DFT results

LaAlF6 [Fm-3m], +2% uniaxial strain along [110], other dimensions held by HSE06 → mean distance to the closest neighbouring atom 1.882 Å, shortest F nearest-neighbour distance 1.810 Å, longest F–neighbour distance in the first coordination sphere 1.825 Å
Ba2HfSe4 [P21/m], +2.25% shear strain between [100] and [010] by HSE06 → mean distance to the closest neighbouring atom 2.712 Å, shortest Ba nearest-neighbour distance 3.283 Å, longest Ba–neighbour distance in the first coordination sphere 3.907 Å
SnS [P21/m], +3% biaxial strain in the (010) plane, other dimensions held by HSE06 → mean distance to the closest neighbouring atom 2.626 Å, shortest S nearest-neighbour distance 2.626 Å, longest S–neighbour distance in the first coordination sphere 3.407 Å
Cd4SnSe5 [I4/mmm], +1.5% uniaxial strain along [110], other dimensions held by r²SCAN → mean distance to the closest neighbouring atom 2.830 Å, shortest Cd nearest-neighbour distance 2.812 Å, longest Cd–neighbour distance in the first coordination sphere 2.942 Å
BaCu$_4$P$_2$ (barium copper phosphide) [R$\bar{3}$m, no. 166], (0001) plane strained biaxially by -3%, remaining dimensions unchanged by r²SCAN → mean distance to the closest neighbouring atom 2.438 Å, shortest P nearest-neighbour distance 2.292 Å, longest P–neighbour distance in the first coordination sphere 2.606 Å
PtNi$_3$Ge$_4$ (platinum nickel germanide) [Pm, no. 6], +4.5% strain along the [010] axis, no transverse cell relaxation by r²SCAN → mean distance to the closest neighbouring atom 2.389 Å, shortest Pt nearest-neighbour distance 2.450 Å, longest Pt–neighbour distance in the first coordination sphere 2.977 Å
Ta$_5$CoRu$_5$Pt intermetallic [Imm2, no. 44], strained +6.75% in shear between [010] and [001] by r²SCAN → mean distance to the closest neighbouring atom 2.586 Å, shortest Ru nearest-neighbour distance 2.537 Å, longest Ru–neighbour distance in the first coordination sphere 3.165 Å
monoclinic BaFeSeO6 [C2, monoclinic], ↑↓↑↓ spin order by PBEsol → mean distance to the closest neighbouring atom 1.925 Å
Ta$_2$V$_3$W intermetallic [R$\bar{3}$m, no. 166], (11$\bar{2}$0) plane strained biaxially by +2%, remaining dimensions unchanged by r²SCAN → mean distance to the closest neighbouring atom 2.703 Å, shortest Ta nearest-neighbour distance 2.993 Å, longest Ta–neighbour distance in the first coordination sphere 3.180 Å
CaSnCl$_4$ (calcium tin chloride) [C2/m, no. 12], (100) plane strained biaxially by +3.6%, remaining dimensions unchanged by r2SCAN+rVV10 → mean distance to the closest neighbouring atom 2.801 Å, shortest Ca nearest-neighbour distance 2.777 Å, longest Ca–neighbour distance in the first coordination sphere 2.797 Å
Co$_2$Pt intermetallic [C2/m, no. 12], 90° magnetic spiral by PBEsol → mean distance to the closest neighbouring atom 2.468 Å
VHfCN [R3m, no. 160], +1.5% strain along the [1$\bar{1}$00] axis, no transverse cell relaxation by r²SCAN → mean distance to the closest neighbouring atom 2.158 Å, shortest V nearest-neighbour distance 2.111 Å, longest V–neighbour distance in the first coordination sphere 2.212 Å
Ag$_2$MnGeS$_4$ [I$\bar{4}$, no. 82], ++− spin pattern by PBEsol → mean distance to the closest neighbouring atom 2.321 Å
VSeS [Pm, no. 6], constrained to the TaSeS lattice by r2SCAN+D3(BJ) → mean distance to the closest neighbouring atom 2.407 Å, mean distance d$_{avg}$ of the 6 nearest atoms from the V site 2.458 Å
α-Y2Si2O7 [P-1], +1% uniaxial strain along [001], other dimensions held by r²SCAN → mean distance to the closest neighbouring atom 1.735 Å, shortest Y nearest-neighbour distance 2.196 Å, longest Y–neighbour distance in the first coordination sphere 2.838 Å
AgTl5 [P4/mmm], on the lattice of AgIn5 by PBEsol → mean distance to the closest neighbouring atom 3.112 Å, mean distance d$_{avg}$ of the 12 nearest atoms from the Tl site 3.258 Å